First-principles data

1. Si at the Σ13 (431)[-111] symmetric tilt grain boundary in fcc Cu, one solute atom per 0.98 nm²: GGA-PBEsol (remark: the same calculation in r2SCAN missed its lab check) segregation energy from a substitutional site in bulk Cu (negative if bound) (most stable site) -0.36 eV